formula; space group; theory; result
monoclinic lithium triniobate; P2_1/c; DFT-r2SCAN; "ρ 4.99 g/cc; energy above the convex hull of competing phases -14 meV/atom; cohesive energy (E_coh) 6.50 eV/atom"
orthorhombic yttrium chromate(VI); Fddd; r2SCAN+U; "ρ 3.69 g/cc; energy above the convex hull of competing phases 13 meV/atom"